Within PBEsol, AgMnI4 (C2) (remark: not the ground state) is found to have an average nearest-neighbor distance at the 4-coordinate Mn site of 2.571 Å.